GaPTeSe3 in P1 / r²SCAN+rVV10 / electric field gradient Vzz at Te 69.7 ×10²¹ V/m² / ηQ(Te) 0.92
Cu2Se3O6 in P-1 / r²SCAN+rVV10 shifted to the HSE06 gap / long-wavelength refractive index 3.25 / electronic dielectric constant 10.6 / refractive index at 589 nm 2.39 / Δn (long-wavelength limit) 0.939 / birefringence (λ = 589 nm) 0.777 / threshold energy for direct absorption of 1 per micrometer 0.71 eV